monoclinic bismuth osmium oxide Bi5Os2O12 (space group C2/m, no. 12); r²SCAN; density: 9.63 g/cm³; energy above competing phases: 50 meV/atom; cohesive energy: 4.45 eV/atom
trigonal potassium platinum germanide K2Pt2Ge (space group P-3m1, no. 164); optB86b-vdW; density: 5.52 g/cm³; energy above competing phases: 89 meV/atom; states at Fermi level: 0.45 per eV per atom
orthorhombic magnesium vanadium oxide MgV2O5 (space group Cmcm, no. 63); r²SCAN+U+rVV10; density: 3.42 g/cm³; energy above competing phases: 41 meV/atom
HoTiGe (space group P4/nmm); r²SCAN; density: 7.63 g/cm³; energy above competing phases: -52 meV/atom; states at Fermi level: 0.37 per eV per atom
monoclinic AgBi24Sb7Se48 (space group Cm, no. 8); r²SCAN+rVV10; density: 6.95 g/cm³; energy above competing phases: 38 meV/atom; cohesive energy: 3.03 eV/atom; states at Fermi level: 0.18 per eV per atom
triclinic Cu16Zn7NiSn8S32 (space group P1, no. 1); r²SCAN; density: 4.61 g/cm³; energy above competing phases: 5 meV/atom; cohesive energy: 3.65 eV/atom; states at Fermi level: 0.00 per eV per atom
HfNi6Si4 (space group R-3m); PBEsol; density: 8.30 g/cm³; energy above competing phases: 89 meV/atom; states at Fermi level: 0.80 per eV per atom
triclinic Sr7Mn4InSb4O24 (space group P1, no. 1); HSE06; density: 6.05 g/cm³; energy above competing phases: 52 meV/atom
tetragonal hafnium chromium antimonide Hf5CrSb2 (space group I4/mcm, no. 140); r²SCAN; density: 11.84 g/cm³; energy above competing phases: 16 meV/atom; cohesive energy: 5.45 eV/atom; states at Fermi level: 0.60 per eV per atom
cubic Ta-Os-Pt compound Ta6OsPt (space group Pm-3, no. 200); r²SCAN; density: 17.88 g/cm³; energy above competing phases: -24 meV/atom; cohesive energy: 8.13 eV/atom; states at Fermi level: 0.36 per eV per atom
monoclinic sodium titanium oxide Na2Ti3O7 (space group P21/m, no. 11); PBEsol; density: 3.47 g/cm³; energy above competing phases: 7 meV/atom [measured: density = 3.507 g/cm³]
orthorhombic Ag16Sn7TcTe8S16 (space group Fmm2, no. 42); r²SCAN+rVV10; density: 5.49 g/cm³; energy above competing phases: 97 meV/atom; cohesive energy: 3.36 eV/atom
monoclinic Cd2Ge2As3N (space group C2, no. 5); r²SCAN+rVV10; density: 5.93 g/cm³; energy above competing phases: 108 meV/atom; cohesive energy: 3.14 eV/atom; states at Fermi level: 0.00 per eV per atom
CaReB4 (space group Cmmm); r²SCAN; density: 7.23 g/cm³; energy above competing phases: -13 meV/atom; cohesive energy: 6.17 eV/atom; states at Fermi level: 0.12 per eV per atom
tetragonal manganese aluminum silicide MnAlSi (space group I4mm, no. 107); r²SCAN; density: 5.13 g/cm³; cohesive energy: 4.12 eV/atom
tetragonal La2O2Te (space group I4/mmm, no. 139); r²SCAN+D4; density: 6.54 g/cm³; energy above competing phases: -218 meV/atom
cubic Cr-Ir compound Cr2Ir (space group Fd-3m, no. 227); r²SCAN; density: 13.50 g/cm³; energy above competing phases: 212 meV/atom; cohesive energy: 4.65 eV/atom; states at Fermi level: 0.63 per eV per atom
NiAs-type ScTe (space group P63/mmc, no. 194); r²SCAN; density: 5.58 g/cm³; energy above competing phases: -12 meV/atom; cohesive energy: 4.49 eV/atom; states at Fermi level: 0.69 per eV per atom [measured: density = 5.65 g/cm³ (hexagonal, 298 K)]
cubic Ti8BC7 (space group Fm-3m, no. 225); r²SCAN; density: 4.82 g/cm³; cohesive energy: 6.96 eV/atom; states at Fermi level: 0.176 per eV per atom
A15 Nb3Si (space group Pm-3n); PBEsol; density: 7.86 g/cm³; energy above competing phases: 74 meV/atom; states at Fermi level: 1.36 per eV per atom [measured: Nb3Si (Ti3P type, P42/n): density = 7.52 g/cm³ (from lattice parameters)]
tetragonal lithium calcium copper nitride LiCa2CuN2 (space group P42/mnm, no. 136); r²SCAN; density: 3.25 g/cm³; energy above competing phases: -43 meV/atom; cohesive energy: 3.96 eV/atom
Sc5GeS4 (space group I4/m); r²SCAN+rVV10; density: 3.88 g/cm³; energy above competing phases: 4 meV/atom; cohesive energy: 5.69 eV/atom; states at Fermi level: 0.40 per eV per atom
orthorhombic Sc(SH)S (space group Cmc21, no. 36); vdW-DF3-opt2; density: 2.37 g/cm³; energy above competing phases: 33 meV/atom
Hf2Se (space group P4/nmm); r²SCAN+rVV10; density: 11.76 g/cm³; energy above competing phases: 76 meV/atom; cohesive energy: 6.24 eV/atom; states at Fermi level: 0.35 per eV per atom